DFT results

| formula | space group | method | remark | ΔEf [eV atom⁻¹] |
|---|---|---|---|---|
| Mn3Rh2Se8 | C2/m, #12 | GGA-PBEsol | not the ground state | -0.36 |
| CdZn3S4 | Cm | LDA | doubtful: it includes the strain energy of another functional's geometry | -0.83 |
| Cs2KIrF6 | Fm-3m, #225 | WC | doubtful: it includes the strain energy of another functional's geometry | -2.28 |
| Mg8Rh2Au | C2/m, #12 | LDA | doubtful: it includes the strain energy of another functional's geometry | -0.36 |
| Hf6Zr2C4N | C2/m, #12 | r2SCAN+SOC | doubtful: it includes the strain energy of another functional's geometry | -1.05 |
| Zr3Hf3Ge2P | P-62m, #189 | PET-OMAD-S (machine-learned potential) | - | -0.92 |
| Ti3B4 | Immm, #71 | r²SCAN | - | -0.99 |
| LiTaCoGa | F-43m, #216 | MACE-MPA-0 (machine-learned potential) | - | -0.27 |